First-principles data

the reaction Ru(Me-amd)2(CO)2* → Ru(CH3NC(CH3)NCH2)(Me-amd)(CO)2* + H* on Ru(10-15) (Me-amd: N,N'-dimethylacetamidinate) was studied in harmonic transition-state theory on r2SCAN+rVV10//rev-vdW-DF2 (remark: the same calculation in rev-vdW-DF2 missed its lab check on barriers; DFT didn't follow the whole path), where its log10 kf(200 °C) in s⁻¹ equals 6.3, its log10 kf(300 °C) in s⁻¹ equals 7.6, its log10 kf(400 °C) in s⁻¹ equals 8.5, its common logarithm of the rate constant of the back reaction in s⁻¹ per site, at 300 °C and unit coverages equals 2.3 and its log10 of the reactive sticking probability at 300 °C equals 0.0.